1. TiSi2 in Cmcm, off-center Cl on Ti's site: r²SCAN + defect scattering theory (remark: not checked against measurements) Δρ0,avg/c in the dilute limit 97.8 μΩ cm per at.%, specific residual resistivity along the a axis (dilute limit) 70.8 μΩ cm per at.%, residual resistivity increase per at.% of defects along [010], dilute limit 179 μΩ cm per at.%, Δρ0,c per at.% in the dilute limit 43.8 μΩ cm per at.%
2. a shorted capacitor of wurtzite Al0.67Sc0.33N (0001) between Nb-ended NbN(111) electrodes, 8 cation planes thick, ordered alloy with zigzag chains of the rarer cation, rock-salt NbN strained to fit the film, abrupt single-domain model: TASK on r²SCAN+rVV10 geometries (remark: not checked against measurements; the electrode is strained by up to 5.0%) Ez in the film (+z along the out-of-plane polarization) -3.7 MV/cm
3. V_O + NH complex near the a-HfO2/a-In2O3 interface, 1.3 angstroms inside the In2O3 (amorphous) from interface 1: DFT (r2SCAN) (remark: one site in one model; a nearby site is lower; a lower state of another sort isn't counted; a lower structure may be missing; not checked against measurements) NH binding energy Eb (vs. free radical, EF at the a-In2O3 CBM, positive = bound) 1.72 eV
4. orthorhombic PPtSc in Pnma, r2SCAN cell and atomic positions, with c > a > b: PBEsol + Boltzmann transport with a constant mean free path (remark: the same calculation in r2SCAN missed its lab check) ordinary low-field Hall coefficient RH for B ∥ a at 295 K (negative for electrons) 59.2 ×10⁻¹⁰ m³/C, ordinary low-field Hall coefficient RH for B ∥ b at 295 K (negative for electrons) 35.1 ×10⁻¹⁰ m³/C, initial slope dρ_H/dB of the ordinary Hall resistivity at 295 K for B ∥ c (negative if electron-like) -0.274 ×10⁻¹⁰ m³/C, ordinary RH at 295 K (low-field limit, directional average, negative if electron-like) 31.4 ×10⁻¹⁰ m³/C
5. the reaction Ti(N(CH3)2)3(Cp)* → Ti(N(CH3)2)2(Cp)* + N(CH3)2* on Al-terminated Al3Ti(110): optB88-vdW//rev-vdW-DF2 (remark: the same calculation in rev-vdW-DF2 missed its lab check) forward barrier Ea,fwd, referenced to the adsorbed reactant 0.54 eV, transition-state energy referenced to the vapour-phase reactant -0.70 eV
6. clean Si(100)-p(2×2) with buckled dimers, C atom (bonded to H and 2 O, and to Si of the surface) of intact adsorbed HCOOH, surface coverage 0.85 nm⁻²: HSE06 ΔSCF on r²SCAN+rVV10 geometries (remark: at best metastable, as a reacted form is lower) C 1s binding energy (referenced to the vacuum level of the adsorbate-free surface, calibrated to one measured line) 291.47 eV
7. (0001)-oriented α-Al2O3 with its surface hydroxylated to 15.3 bridging OH per nm², O atom (bonded to C and Al; accepting 2 H bonds from O) of intact adsorbed AlMe2(OiPr), surface coverage 0.73 nm⁻²: r²SCAN ΔSCF on r²SCAN+rVV10 geometries (remark: its lab check passed, but had no case like this) O 1s binding energy (referenced to the vacuum level of the adsorbate-free surface, calibrated to one measured line) 535.26 eV, O 1s core-level shift with respect to the substrate line 1.02 eV, O 1s core-level shift excluding final-state screening, relative to the same line of the substrate 0.69 eV, O 1s final-state shift vs. the substrate line 0.33 eV
8. atomic H adsorbed on fluorinated wurtzite ZnO(0001), with 5.6 bridging F per nm², coverage of 0.92 nm⁻²: r²SCAN+rVV10 (remark: a self-trapped state could be lower; the gap nearly closes, so it's sensitive to the cell and method; the slab has an unscreened polarization field; a bond of the surface opens) sum of the net atomic Bader charges over the adsorbate 0.73 e, vacuum level shift upon adsorption -0.45 eV, adsorbate spin magnetic moment from Hirshfeld partitioning (absolute value) 0.00 μB